Q: What does DFT-r2SCAN give for Co$_{3}$RhSn$_{4}$ (space group #189)?
A: The formation energy is -0.1 eV/atom.

Q: What does r2SCAN+rVV10 give for Cs$_{4}$Rb$_{2}$C$_{32}$Te$_{9}$ (space group #25)?
A: The formation energy is -0.2 eV/atom.

Q: What does DFT-r2SCAN give for Hf$_{6}$Tl$_{4}$B$_{3}$ (space group #164)?
A: The formation energy is -0.4 eV/atom.

Q: What does DFT-r2SCAN give for ZrCo$_{2}$Al$_{5}$ (space group #139)?
A: The formation energy is -0.5 eV/atom.

Task: estimate the DFT-r2SCAN result for Cu6Au3BeZn5 (space group Imm2).
Answer: formation energy -0.1 eV/atom

Task: estimate the r2SCAN+U result for KMn$_{2}$FeO$_{6}$ (space group #12).
Answer: formation energy -1.9 eV/atom

Task: estimate the DFT-r2SCAN result for MgHf$_{2}$ZnAl$_{8}$ (space group #47).
Answer: formation energy -0.3 eV/atom

Task: estimate the DFT-r2SCAN result for La$_{2}$AgPO$_{2}$ (space group #156).
Answer: formation energy -2.3 eV/atom

Task: estimate the DFT-r2SCAN result for Sc$_{3}$Zn$_{3}$N (space group #227).
Answer: formation energy -0.9 eV/atom

Q: What does DFT-r2SCAN give for NaLi$_{3}$O$_{2}$ (space group #129)?
A: The formation energy is -1.8 eV/atom.

Task: estimate the DFT-r2SCAN result for ScCo$_{8}$Ru$_{8}$InAl$_{14}$ (space group #115).
Answer: formation energy -0.6 eV/atom

Q: What does DFT-r2SCAN give for Hf3ZrC3N (space group Pm-3m)?
A: The formation energy is -1.3 eV/atom.

Task: estimate the r2SCAN+rVV10 result for Na$_{7}$Mg$_{8}$CdOF$_{23}$ (space group #6).
Answer: formation energy -3.5 eV/atom

Q: What does r2SCAN+rVV10 give for KSn$_{2}$Sb$_{2}$ (space group #166)?
A: The formation energy is -0.3 eV/atom.

Q: What does DFT-r2SCAN give for Pr$_{2}$Si$_{2}$S$_{7}$ (space group #2)?
A: The formation energy is -1.5 eV/atom.

Task: estimate the DFT-r2SCAN result for Ni$_{6}$Pt$_{24}$PbBi (space group #123).
Answer: formation energy -0.1 eV/atom